Crystal, Symmetry, System, Theory, Remark, Result
As3P, Cm, -, rSCAN, doubtful: it includes the strain energy of another functional's geometry, mixing energy relative to P and As in the Cmce structure 27.63 meV/atom
BiSbS2I2, Pmn21, -, PBE+D3, -, calculated band gap Eg 1.52 eV
Al2Ni, Immm, -, r²SCAN, -, density of states within about 0.2 eV of the Fermi energy 0.259 states/eV per atom; average electron speed at the Fermi level 7.762 10⁵ m/s
(001)-oriented rocksalt AgCl surface, -, 5.4 Å film, r²SCAN, -, surface formation energy 0.21 J m-2
(110)-oriented δ-TiH2 surface, Fm-3m, 7.7 Å film, r²SCAN, -, E_vac − EF 3.09 eV
NaLi3Sb2Nb2O12, R3, -, PBE+rVV10L, doubtful: it includes the strain energy of another functional's geometry, ΔH_mix relative to Li2SbNbO6 (R3) and Na2SbNbO6 (R3) 18.61 meV/atom
Mo2S3Se, -, two-dimensional structure, GGA-PBEsol, doubtful, EA 3.84 eV
Sn2Hf3Ca3C2, P-4m2, -, GGA-PBEsol, -, formation energy from the elements -0.37 eV/atom